Computed values

single-layer MoS₂ in which S has been replaced by Cl at a density of 2.9 per square nanometre, recoil ejection of MoCl from the surface, outward-normal kick to the whole MoCl group incl. shared ligands, 4 Mo-S, 1 Mo-Cl and 2 Cl-Mo bonds to the surface, Mo 1.90 Å below the highest atom, 1.40 nm² cell, 0 K, one trajectory, 14.76 eV recoil; r2SCAN molecular dynamics; angle of its flight from the normal (as the MoClS comes clear): 11 degrees; kinetic energy of its lateral motion (as the MoClS comes clear): 0.03 eV; kinetic energy of its rotation and vibration (as the MoClS comes clear): 0.58 eV; kinetic energy of the slab (as the MoClS comes clear): 2.62 eV; largest displacement in the slab (as the MoClS comes clear): 0.79 Å
initially clean m-HfO₂(-111) carrying 0.8 added HBr per nm², recoil ejection of HfBr from the surface, HfBr (bridging ligands included) given a 22.89 eV kick normal to and out of the surface, 6 Hf-O and 2 Br-Hf bonds to the surface, Hf lying 2.03 Å below the top atom, 1.31 nm² lateral cell, 0 K, one MD run; r2SCAN molecular dynamics; angle of its flight from the normal (as the HfBrO2 comes clear): 21 degrees; kinetic energy of its lateral motion (as the HfBrO2 comes clear): 0.39 eV; kinetic energy of its rotation and vibration (as the HfBrO2 comes clear): 1.93 eV; kinetic energy of the slab (as the HfBrO2 comes clear): 1.96 eV; largest displacement in the slab (as the HfBrO2 comes clear): 0.71 Å
H-modified W(110) (7.1 H nm⁻² added to the bare surface), recoil ejection of WH from the surface, outward-normal kick to the whole WH group incl. shared ligands, 10 W-W, 2 W-H and 2 H-W bonds to the surface, W 1.07 Å below the highest atom, 0.85 nm² cell, 0 K, single trajectory at 11.43 eV recoil; r2SCAN molecular dynamics; angle of its flight from the normal (as the W comes clear): 18 degrees; kinetic energy of its lateral motion (as the W comes clear): 0.08 eV; kinetic energy of the slab (as the W comes clear): 0.49 eV; largest displacement in the slab (as the W comes clear): 0.36 Å
bare p(2×2) buckled-dimer (100) surface of silicon modified by adding 8.5 chlorine atoms per square nanometer, recoil ejection of Cl from the surface, outermost Cl atom with 1 Cl-Si bond to the surface, 4.509 eV recoil along the outward surface normal, 1.18 nm² cell, 0 K, single trajectory; r2SCAN molecular dynamics (remark: may be off, as the trajectory didn't conserve energy well); angle of its flight from the normal (as the Cl3Si comes clear): 20 degrees; kinetic energy of its lateral motion (as the Cl3Si comes clear): 0.04 eV; kinetic energy of its rotation and vibration (as the Cl3Si comes clear): 0.77 eV; kinetic energy of the slab (as the Cl3Si comes clear): 0.20 eV; largest displacement in the slab (as the Cl3Si comes clear): 0.86 Å